crystal, system, method, result
"gaseous LiC11H25N2Si, the monomer of Li2(C11H25N2Si)2 (C11H25N2Si has SMILES CC(C)[N-][Si](C)(C)CN1CCCCC1)", "from the crystal with space group C2/c, 2 formula units per primitive cell", rev-vdW-DF2, dipole moment μ 5.52 D
"gaseous TiC16H38N2O4, the monomer of Ti2(C7H17N2O)2(OiPr)6 (C7H17N2O has SMILES CN(C)CC([O-])CN(C)C)", "from the crystal with space group C2/c, 4 formula units per primitive cell, hypothetical packing copied from the Zr analogue, an ordered model of a disordered crystal", rev-vdW-DF2, dipole moment μ 1.38 D
gaseous InBr, -, ωB97X-D3(BJ), dipole moment μ 3.44 D
gaseous Fe(C8H18N3)2(tmeda) (C8H18N3 has SMILES CC(C)(C)N=N[N-]C(C)(C)C), "from the crystal with space group C2/c, 2 formula units per primitive cell", rev-vdW-DF2, dipole moment μ 4.37 D; ⟨Fe–N⟩ 2.313 Å
gaseous CH3N(CH3)SiH2PH2, -, ωB97X-D3(BJ), dipole moment μ 1.88 D
gaseous Ir(EtCp)(CO)2, -, ωB97X-D3(BJ), dipole moment μ 3.84 D
gaseous Ti(CH3S)I3, -, ωB97X-D3(BJ), dipole moment μ 2.01 D
gaseous V(N(CH3)2)3(CH3O), -, ωB97X-D3(BJ), dipole moment μ 1.27 D
gaseous IrH2I(CO)3, -, ωB97X-D3(BJ), dipole moment μ 3.83 D
gaseous Sc(N(CH3)2)2(NH2NH), -, ωB97X-D3(BJ), dipole moment μ 2.58 D
gaseous Ir(CH3NC(CH3)NCH2)(CO)2, -, ωB97X-D3(BJ), dipole moment μ 4.32 D
gaseous ZrCl3(hfac), name: trichloro(hexafluoroacetylacetonato)zirconium, ωB97M-V without VV10//ωB97X-D3(BJ), μ 3.70 D